DFT results

Copper diffusing interstitially in Be1 O1 [No. 186] (wurtzite, neutral, unpaired electrons: 1) was studied in HSE06 hybrid DFT, where its E_mig within the (0 0 1) plane equals 0.76 eV.
Within RPA+ on r²SCAN's orbitals, K migration by the interstitial mechanism in BN (hexagonal, charge +1) (remark: this method missed its lab check) is found to have an E_mig (within the (0 0 1) plane) of 0.14 eV.